Relaxed structures from a DFT study of these cases:
- the W-H pair (W on Mo's site and interstitial H) in Mo (Im-3m); 108-site supercell
- W on Mo's site in Mo (Im-3m); 108-site supercell
- interstitial H in Mo (Im-3m); 108-site supercell

They can include metastable forms, forms that only their symmetry keeps from distorting, and reference structures, such as a clean host or a free molecule. Many lattices were held, and may come from another functional. Learned potentials proposed many of the starting structures, and made any amorphous part.

A supercell with W in place of Mo and interstitial H (1 H, 107 Mo and 1 W atoms), relaxed in r2SCAN:
109
Lattice="0 -9.4647 -9.4647 9.4647 -9.4647 0 -9.4647 -9.4647 0" pbc="T T T"
Mo -6.306 -15.774 -9.462
Mo -3.154 -15.774 -9.462
Mo -0.001 -15.774 -9.462
Mo 3.151 -15.774 -9.462
Mo 1.58 -23.657 -7.889
W -1.577 -23.6 -7.92
Mo -4.733 -20.503 -7.888
Mo -1.577 -20.497 -7.89
Mo 1.579 -20.503 -7.888
Mo 4.733 -20.509 -7.888
Mo -7.882 -17.357 -7.889
Mo -4.731 -17.351 -7.887
Mo 1.576 -17.351 -7.887
Mo 4.727 -17.357 -7.889
Mo 7.887 -17.419 -7.925
Mo -1.577 -17.35 -7.888
Mo -4.732 -14.197 -7.886
Mo -1.577 -14.2 -7.888
Mo 1.577 -14.197 -7.886
Mo 4.729 -14.193 -7.889
Mo -1.577 -11.053 -7.89
Mo 1.577 -11.044 -7.888
H 7.887 -15.779 -7.084
Mo 0.005 -22.078 -6.308
Mo -6.308 -18.929 -6.309
Mo -3.154 -18.927 -6.311
Mo -0.001 -18.927 -6.311
Mo 3.153 -18.929 -6.309
Mo -9.4 -15.773 -6.276
Mo -6.299 -15.774 -6.307
Mo -3.152 -15.774 -6.31
Mo -0.003 -15.774 -6.31
Mo 3.144 -15.774 -6.307
Mo 6.245 -15.773 -6.276
Mo -6.308 -12.619 -6.31
Mo -3.154 -12.62 -6.311
Mo -0.001 -12.62 -6.311
Mo 3.153 -12.619 -6.31
Mo 6.305 -12.613 -6.308
Mo -3.159 -9.468 -6.309
Mo 0.004 -9.468 -6.309
Mo -1.577 -20.501 -4.734
Mo 1.579 -20.505 -4.731
Mo -4.729 -17.351 -4.732
Mo -1.577 -17.35 -4.735
Mo 1.575 -17.351 -4.732
Mo 4.722 -17.357 -4.724
Mo -7.877 -14.193 -4.724
Mo -4.73 -14.197 -4.732
Mo -1.577 -14.198 -4.734
Mo 1.575 -14.197 -4.732
Mo 4.722 -14.193 -4.724
Mo 7.887 -14.184 -4.72
Mo -4.732 -11.043 -4.733
Mo -1.577 -11.046 -4.736
Mo 1.577 -11.043 -4.733
Mo 4.731 -11.04 -4.731
Mo -1.577 -7.899 -4.72
Mo 1.588 -7.892 -4.724
Mo -3.155 -18.929 -3.157
Mo 0 -18.929 -3.157
Mo -3.154 -15.774 -3.156
Mo -0.001 -15.774 -3.156
Mo 3.152 -15.774 -3.153
Mo -6.309 -12.617 -3.153
Mo -3.154 -12.618 -3.157
Mo 0 -12.618 -3.157
Mo 3.154 -12.617 -3.153
Mo 6.309 -12.619 -3.155
Mo -6.311 -9.465 -3.153
Mo -3.156 -9.464 -3.155
Mo 0.001 -9.464 -3.155
Mo 3.156 -9.465 -3.153
Mo 3.158 -6.309 -3.153
Mo 0.001 -3.154 -3.155
Mo -3.156 -6.309 -3.148
Mo 0.001 -6.309 -3.148
Mo -1.577 -17.354 -1.587
Mo 1.578 -17.354 -1.579
Mo -4.733 -14.196 -1.579
Mo -1.577 -14.196 -1.584
Mo 1.578 -14.196 -1.579
Mo 4.732 -14.197 -1.576
Mo -7.886 -11.044 -1.579
Mo -4.735 -11.039 -1.581
Mo -1.577 -11.038 -1.582
Mo 1.58 -11.039 -1.581
Mo 4.731 -11.044 -1.579
Mo 7.887 -11.045 -1.58
Mo -4.732 -7.886 -1.575
Mo -1.577 -7.885 -1.577
Mo 1.577 -7.886 -1.575
Mo 4.731 -7.889 -1.579
Mo -1.577 -4.733 -1.577
Mo 1.578 -4.733 -1.576
Mo 0.012 -15.775 -0.012
Mo -3.16 -12.608 -0.009
Mo 0.006 -12.608 -0.009
Mo 3.156 -12.618 0
Mo -9.46 -9.474 -0.009
Mo -6.309 -9.465 -0.001
Mo -3.155 -9.461 -0.001
Mo 0 -9.461 -0.001
Mo 3.154 -9.465 -0.001
Mo 6.306 -9.474 -0.009
Mo 6.298 -6.31 -0.012
Mo -3.155 -3.157 -0.001
Mo 0 -3.157 -0.001
Mo 3.154 -3.154 0

A supercell with W in place of Mo and interstitial H (1 H, 107 Mo and 1 W atoms), relaxed in r2SCAN:
109
Lattice="0 -9.4647 -9.4647 9.4647 -9.4647 0 -9.4647 -9.4647 0" pbc="T T T"
Mo -3.155 -18.93 -9.462
Mo 0 -18.93 -9.462
Mo -3.155 -15.775 -9.463
Mo 0 -15.775 -9.463
Mo 7.887 -17.386 -7.953
W -1.577 -23.65 -7.898
Mo 1.585 -23.654 -7.892
Mo -4.734 -20.504 -7.887
Mo -1.577 -20.508 -7.886
Mo 1.579 -20.504 -7.887
Mo 4.733 -20.507 -7.889
Mo -7.883 -17.354 -7.891
Mo -4.731 -17.35 -7.887
Mo -1.577 -17.353 -7.884
Mo 1.576 -17.35 -7.887
Mo 4.728 -17.354 -7.891
Mo -4.732 -14.196 -7.887
Mo -1.577 -14.2 -7.886
Mo 1.577 -14.196 -7.887
Mo 4.725 -14.189 -7.892
Mo -1.577 -11.049 -7.888
Mo 1.577 -11.042 -7.889
Mo -3.157 -22.075 -6.309
Mo 0.002 -22.075 -6.309
Mo -6.306 -18.926 -6.31
Mo -3.154 -18.927 -6.31
Mo -0.001 -18.927 -6.31
Mo 3.152 -18.926 -6.31
H 7.887 -16.579 -6.303
Mo -6.301 -15.771 -6.31
Mo -3.153 -15.774 -6.31
Mo -0.002 -15.774 -6.31
Mo 3.146 -15.771 -6.31
Mo -9.406 -15.74 -6.311
Mo 6.251 -15.74 -6.311
Mo -6.307 -12.617 -6.31
Mo -3.153 -12.62 -6.31
Mo -0.002 -12.62 -6.31
Mo 3.152 -12.617 -6.31
Mo -3.166 -9.476 -6.309
Mo 0.011 -9.476 -6.309
Mo -1.577 -20.505 -4.733
Mo 1.579 -20.504 -4.732
Mo -4.731 -17.35 -4.734
Mo -1.577 -17.352 -4.735
Mo 1.576 -17.35 -4.734
Mo 4.728 -17.354 -4.728
Mo -7.878 -14.189 -4.728
Mo -4.73 -14.196 -4.733
Mo -1.577 -14.2 -4.732
Mo 1.575 -14.196 -4.733
Mo 4.723 -14.189 -4.728
Mo 7.887 -14.186 -4.722
Mo -1.577 -11.051 -4.731
Mo -4.731 -11.043 -4.732
Mo 1.576 -11.043 -4.732
Mo 4.731 -11.039 -4.732
Mo -1.577 -7.926 -4.662
Mo 1.582 -7.89 -4.728
Mo 0 -18.93 -3.157
Mo -6.308 -15.774 -3.156
Mo -3.155 -15.775 -3.157
Mo 0 -15.775 -3.157
Mo 3.153 -15.774 -3.156
Mo -6.309 -12.617 -3.154
Mo -3.155 -12.621 -3.155
Mo 0 -12.621 -3.155
Mo 3.154 -12.617 -3.154
Mo 6.309 -12.619 -3.155
Mo -6.31 -9.465 -3.155
Mo 3.155 -9.465 -3.155
Mo 6.31 -9.466 -3.157
Mo -3.159 -6.308 -3.151
Mo 0.004 -6.308 -3.151
Mo 0.001 -3.154 -3.155
Mo -3.159 -9.473 -3.144
Mo 0.005 -9.473 -3.144
Mo -1.577 -17.356 -1.59
Mo 1.579 -17.353 -1.581
Mo -4.734 -14.197 -1.58
Mo -1.577 -14.2 -1.58
Mo 1.579 -14.197 -1.58
Mo 4.732 -14.197 -1.577
Mo -7.886 -11.045 -1.578
Mo -4.735 -11.043 -1.577
Mo -1.577 -11.044 -1.575
Mo 1.581 -11.043 -1.577
Mo 4.731 -11.045 -1.578
Mo 7.887 -11.045 -1.58
Mo -4.732 -7.887 -1.575
Mo -1.577 -7.89 -1.564
Mo 1.577 -7.887 -1.575
Mo 4.731 -7.888 -1.581
Mo -1.577 -4.735 -1.574
Mo 1.578 -4.732 -1.577
Mo -3.16 -15.774 -0.006
Mo 0.005 -15.774 -0.006
Mo -6.311 -12.617 -0.002
Mo -3.158 -12.618 -0.001
Mo 0.003 -12.618 -0.001
Mo 3.156 -12.617 -0.002
Mo -9.461 -9.472 -0.01
Mo -6.309 -9.465 -0.001
Mo 3.154 -9.465 -0.001
Mo 6.306 -9.472 -0.01
Mo -6.308 -6.309 0
Mo 3.153 -6.309 0
Mo -3.154 -3.157 -0.001
Mo 0 -3.157 -0.001

A supercell with W in place of Mo and interstitial H (1 H, 107 Mo and 1 W atoms), relaxed in r2SCAN:
109
Lattice="0 -9.4647 -9.4647 9.4647 -9.4647 0 -9.4647 -9.4647 0" pbc="T T T"
Mo -3.154 -18.929 -9.463
Mo 0.001 -18.929 -9.462
Mo -3.154 -15.775 -9.463
Mo 0.001 -15.774 -9.462
Mo 7.922 -17.35 -7.954
W -1.577 -23.659 -7.89
Mo 1.576 -23.662 -7.888
Mo -4.735 -20.504 -7.887
Mo -1.578 -20.507 -7.887
Mo 1.577 -20.506 -7.887
Mo 4.725 -20.516 -7.891
Mo -7.879 -17.353 -7.888
Mo -4.73 -17.352 -7.887
Mo -1.577 -17.353 -7.884
Mo 1.577 -17.352 -7.886
Mo 4.72 -17.353 -7.899
Mo -4.735 -14.199 -7.887
Mo -1.578 -14.199 -7.887
Mo 1.577 -14.196 -7.887
Mo 4.726 -14.188 -7.891
Mo -1.577 -11.045 -7.891
Mo 1.577 -11.042 -7.889
Mo -3.159 -22.074 -6.309
Mo -0.002 -22.079 -6.308
Mo -3.155 -18.927 -6.31
Mo -0.002 -18.928 -6.31
Mo 3.147 -18.93 -6.309
H 7.112 -17.353 -6.31
Mo -9.453 -15.764 -6.309
Mo -6.309 -15.776 -6.31
Mo -3.155 -15.777 -6.31
Mo -0.003 -15.775 -6.31
Mo 3.147 -15.773 -6.31
Mo 6.275 -15.716 -6.309
Mo -6.312 -12.622 -6.31
Mo -3.158 -12.63 -6.31
Mo -0.003 -12.623 -6.31
Mo 3.152 -12.617 -6.31
Mo -3.19 -9.526 -6.31
Mo 0.011 -9.476 -6.31
Mo 3.155 -9.463 -6.31
Mo -1.579 -20.504 -4.732
Mo 1.577 -20.506 -4.732
Mo -4.729 -17.351 -4.734
Mo -1.577 -17.352 -4.735
Mo 1.576 -17.351 -4.734
Mo 4.72 -17.353 -4.72
Mo -7.886 -14.197 -4.73
Mo -4.733 -14.199 -4.733
Mo -1.578 -14.199 -4.732
Mo 1.576 -14.196 -4.733
Mo 4.724 -14.188 -4.728
Mo 7.888 -14.193 -4.73
Mo -4.739 -11.052 -4.729
Mo -1.576 -11.046 -4.729
Mo 1.577 -11.042 -4.732
Mo 4.73 -11.039 -4.732
Mo -1.542 -7.888 -4.665
Mo 1.586 -7.888 -4.731
Mo -3.154 -18.929 -3.156
Mo 0.001 -18.929 -3.157
Mo -3.154 -15.775 -3.157
Mo 0.001 -15.774 -3.158
Mo 3.155 -15.773 -3.155
Mo -6.312 -12.62 -3.153
Mo -3.155 -12.621 -3.155
Mo 0 -12.62 -3.154
Mo 3.153 -12.618 -3.153
Mo 6.309 -12.618 -3.155
Mo -6.31 -9.466 -3.155
Mo -3.156 -9.469 -3.15
Mo 3.156 -9.464 -3.155
Mo -3.156 -6.306 -3.15
Mo 3.157 -6.31 -3.155
Mo 0 -3.154 -3.154
Mo 0.008 -9.469 -3.145
Mo 0.008 -6.305 -3.145
Mo -1.575 -17.353 -1.59
Mo 1.581 -17.353 -1.582
Mo -4.734 -14.196 -1.58
Mo -1.577 -14.197 -1.578
Mo 1.581 -14.195 -1.58
Mo 4.732 -14.196 -1.577
Mo -7.886 -11.044 -1.578
Mo -4.733 -11.042 -1.578
Mo -1.577 -11.041 -1.576
Mo 1.581 -11.043 -1.577
Mo 4.733 -11.043 -1.578
Mo 7.888 -11.043 -1.579
Mo -4.729 -7.887 -1.573
Mo -1.574 -7.887 -1.565
Mo 1.58 -7.886 -1.574
Mo 4.734 -7.888 -1.583
Mo -1.577 -4.732 -1.576
Mo 1.579 -4.73 -1.576
Mo -3.157 -15.772 -0.006
Mo 0.009 -15.771 -0.011
Mo -3.157 -12.617 -0.001
Mo 0.002 -12.618 -0.002
Mo 3.153 -12.621 -0.002
Mo -9.457 -9.469 -0.01
Mo -6.308 -9.464 -0.001
Mo 3.155 -9.466 0
Mo 6.309 -9.468 -0.004
Mo -6.308 -6.31 0
Mo 3.155 -6.308 0
Mo -3.155 -3.157 0
Mo 0 -3.156 0
Mo 3.153 -3.154 -0.002

A supercell with W in place of Mo and interstitial H (1 H, 107 Mo and 1 W atoms), relaxed in r2SCAN:
109
Lattice="0 -9.4647 -9.4647 9.4647 -9.4647 0 -9.4647 -9.4647 0" pbc="T T T"
Mo -6.309 -18.929 -9.464
Mo -3.155 -18.929 -9.462
W -1.575 -23.652 -7.887
Mo 1.579 -23.659 -7.887
Mo -4.731 -20.505 -7.887
Mo -1.577 -20.506 -7.887
Mo 1.578 -20.504 -7.887
Mo 4.721 -20.518 -7.887
H 7.113 -18.927 -7.887
Mo -7.879 -17.352 -7.887
Mo -4.73 -17.353 -7.887
Mo -1.577 -17.356 -7.887
Mo 1.577 -17.353 -7.887
Mo 4.72 -17.341 -7.887
Mo 7.922 -17.285 -7.887
Mo -4.73 -14.201 -7.887
Mo -1.574 -14.208 -7.887
Mo 1.581 -14.2 -7.887
Mo 4.737 -14.193 -7.887
Mo -1.542 -11.106 -7.887
Mo 1.586 -11.043 -7.887
Mo 0.002 -22.081 -6.308
Mo -3.155 -18.929 -6.312
Mo -0.002 -18.929 -6.31
Mo 3.147 -18.929 -6.309
Mo -9.456 -15.766 -6.304
Mo -6.308 -15.774 -6.31
Mo -3.154 -15.776 -6.31
Mo 0.001 -15.777 -6.31
Mo 3.155 -15.774 -6.309
Mo 6.308 -15.771 -6.305
Mo -6.31 -12.619 -6.309
Mo -3.156 -12.624 -6.306
Mo 0.008 -12.629 -6.306
Mo 3.156 -12.62 -6.31
Mo 6.31 -12.617 -6.309
Mo 0.011 -9.465 -6.299
Mo 3.155 -9.465 -6.311
Mo -3.19 -9.464 -6.249
Mo -1.578 -20.505 -4.733
Mo 1.577 -20.505 -4.731
Mo -4.733 -17.351 -4.735
Mo -1.578 -17.352 -4.734
Mo 1.575 -17.352 -4.732
Mo 4.724 -17.349 -4.722
Mo -7.884 -14.196 -4.73
Mo -4.732 -14.198 -4.732
Mo -1.577 -14.199 -4.731
Mo 1.579 -14.198 -4.731
Mo 4.731 -14.196 -4.731
Mo 7.888 -14.195 -4.734
Mo -4.739 -11.047 -4.724
Mo -1.576 -11.046 -4.729
Mo 1.577 -11.044 -4.733
Mo 4.73 -11.041 -4.734
Mo -1.576 -7.885 -4.727
Mo 1.579 -7.887 -4.732
Mo -3.158 -18.929 -3.165
Mo -0.003 -18.929 -3.159
Mo -3.155 -15.774 -3.157
Mo 0 -15.774 -3.156
Mo 3.153 -15.773 -3.154
Mo -6.312 -12.621 -3.154
Mo -3.155 -12.619 -3.153
Mo 0 -12.62 -3.154
Mo 3.153 -12.621 -3.156
Mo 6.31 -12.619 -3.157
Mo -6.313 -9.465 -3.152
Mo -0.003 -9.464 -3.151
Mo 3.152 -9.465 -3.158
Mo -3.155 -6.31 -3.153
Mo 0 -6.309 -3.154
Mo 3.153 -6.308 -3.156
Mo 0 -3.155 -3.156
Mo -3.158 -9.465 -3.145
Mo 1.579 -17.352 -1.578
Mo -1.576 -17.349 -1.582
Mo -4.734 -14.196 -1.579
Mo -1.577 -14.195 -1.575
Mo 1.581 -14.196 -1.58
Mo 4.733 -14.198 -1.578
Mo -7.888 -11.044 -1.577
Mo -4.734 -11.041 -1.576
Mo -1.578 -11.04 -1.577
Mo 1.577 -11.041 -1.579
Mo 4.725 -11.047 -1.586
Mo 7.888 -11.046 -1.581
Mo -4.733 -7.887 -1.575
Mo -1.578 -7.887 -1.576
Mo 1.575 -7.887 -1.577
Mo 4.724 -7.884 -1.587
Mo -1.577 -4.735 -1.578
Mo 1.579 -4.734 -1.579
Mo 6.275 -9.464 -0.061
Mo -3.157 -15.771 -0.005
Mo 0.009 -15.766 -0.005
Mo -3.155 -12.617 -0.001
Mo 0.002 -12.616 -0.001
Mo 3.155 -12.619 -0.001
Mo -9.453 -9.465 -0.011
Mo -0.002 -9.464 0.001
Mo 3.147 -9.464 -0.001
Mo -6.308 -6.309 0.001
Mo -3.154 -6.311 0
Mo 0.001 -6.312 0
Mo 3.155 -6.31 -0.001
Mo -3.156 -3.159 -0.004
Mo 0.008 -3.165 -0.004
Mo 3.156 -3.155 0

A supercell with W in place of Mo and interstitial H (1 H, 107 Mo and 1 W atoms), relaxed in r2SCAN:
109
Lattice="0 -9.4647 -9.4647 9.4647 -9.4647 0 -9.4647 -9.4647 0" pbc="T T T"
Mo -0.001 -18.929 -9.462
Mo 3.154 -18.929 -9.464
Mo -0.001 -15.774 -9.462
Mo 3.154 -15.775 -9.463
W -1.578 -23.663 -7.888
Mo 1.575 -23.658 -7.891
Mo -4.725 -20.516 -7.892
Mo -1.576 -20.509 -7.887
Mo 1.579 -20.505 -7.887
Mo 4.733 -20.504 -7.887
Mo -7.921 -17.353 -7.948
Mo -4.721 -17.352 -7.899
Mo -1.577 -17.353 -7.886
Mo 1.577 -17.352 -7.885
Mo 4.729 -17.353 -7.887
Mo 7.879 -17.35 -7.888
Mo -4.725 -14.187 -7.891
Mo -1.576 -14.197 -7.887
Mo 1.579 -14.199 -7.887
Mo 4.735 -14.199 -7.888
Mo -1.578 -11.041 -7.889
Mo 1.576 -11.047 -7.891
Mo 0.004 -22.079 -6.309
Mo 3.158 -22.073 -6.31
Mo -3.147 -18.931 -6.31
Mo 0.002 -18.929 -6.31
Mo 3.155 -18.927 -6.31
H -7.088 -17.352 -6.308
Mo -3.147 -15.774 -6.31
Mo 0.002 -15.775 -6.31
Mo 3.155 -15.777 -6.31
Mo 6.308 -15.777 -6.309
Mo 9.456 -15.765 -6.309
Mo -6.274 -15.709 -6.31
Mo -3.152 -12.617 -6.31
Mo 0.003 -12.623 -6.31
Mo 3.158 -12.63 -6.31
Mo 6.312 -12.621 -6.309
Mo -3.155 -9.463 -6.31
Mo -0.012 -9.476 -6.31
Mo 3.19 -9.529 -6.31
Mo -1.576 -20.506 -4.732
Mo 1.579 -20.505 -4.732
Mo -4.721 -17.352 -4.722
Mo -1.578 -17.352 -4.734
Mo 1.576 -17.351 -4.735
Mo 4.729 -17.353 -4.732
Mo -7.887 -14.193 -4.728
Mo -4.724 -14.187 -4.729
Mo -1.576 -14.197 -4.732
Mo 1.578 -14.199 -4.733
Mo 4.732 -14.199 -4.731
Mo 7.887 -14.197 -4.733
Mo 4.739 -11.051 -4.727
Mo -4.731 -11.04 -4.733
Mo -1.578 -11.042 -4.731
Mo 1.576 -11.047 -4.729
Mo -1.586 -7.888 -4.731
Mo 1.543 -7.889 -4.669
Mo -0.001 -18.929 -3.157
Mo 3.154 -18.929 -3.156
Mo -3.155 -15.773 -3.155
Mo -0.001 -15.775 -3.157
Mo 3.154 -15.775 -3.156
Mo -6.309 -12.617 -3.155
Mo -3.153 -12.618 -3.153
Mo 0 -12.62 -3.154
Mo 3.155 -12.621 -3.155
Mo 6.312 -12.621 -3.153
Mo -3.157 -9.464 -3.155
Mo 3.156 -9.469 -3.151
Mo 6.31 -9.466 -3.155
Mo -3.157 -6.31 -3.155
Mo 3.156 -6.306 -3.151
Mo 0 -3.154 -3.154
Mo -0.008 -9.468 -3.145
Mo -0.008 -6.306 -3.146
Mo -1.581 -17.353 -1.581
Mo 1.575 -17.353 -1.588
Mo -4.734 -14.196 -1.578
Mo -1.579 -14.196 -1.577
Mo 1.578 -14.197 -1.581
Mo 4.732 -14.197 -1.578
Mo -7.889 -11.043 -1.579
Mo -4.733 -11.042 -1.579
Mo -1.58 -11.043 -1.577
Mo 1.578 -11.041 -1.576
Mo 4.733 -11.043 -1.576
Mo 7.885 -11.044 -1.579
Mo -4.735 -7.887 -1.581
Mo -1.581 -7.887 -1.574
Mo 1.574 -7.887 -1.566
Mo 4.728 -7.888 -1.575
Mo -1.58 -4.731 -1.577
Mo 1.577 -4.732 -1.575
Mo -0.006 -15.772 -0.011
Mo 3.156 -15.771 -0.004
Mo -3.154 -12.62 -0.003
Mo 0.001 -12.618 -0.002
Mo 3.155 -12.618 0
Mo -6.309 -9.469 -0.004
Mo -3.155 -9.466 0
Mo 6.308 -9.464 0
Mo 9.457 -9.468 -0.009
Mo -3.155 -6.309 0
Mo 6.307 -6.311 -0.002
Mo -3.152 -3.154 -0.002
Mo 0 -3.156 0
Mo 3.155 -3.157 0
